When ReVS3Se (P3m1) is calculated with MACE-MPA-0 (machine-learned potential) (remark: doubtful: it includes the strain energy of another functional's geometry), the ΔEf is -0.5 eV/atom.
When MgPdF6 (Fm-3m) is calculated with GW (G0W0@r2SCAN), the theoretical E_gap is 5.6 eV.